DFT results

With HSE06, we obtain for a pair made of a Cl-for-O substitution and a Nb-for-Zr substitution (ClO–NbZr) in monoclinic zirconium oxide (charge +1, spin 1/2, on the O site with 3 Zr at a mean 2.09 Å, about C1 symmetry, nucleus: Zr with 7 O at 2.04 to 2.26 Å, 3.35 Å from the atom with the most spin) (remark: hardly checked against measurements for such a metal; the isotropic part is numerically unsure by about 3 MHz; the isotropic part lacks core polarization) a ⁹¹Zr Fermi contact term A_iso of -11.9 MHz.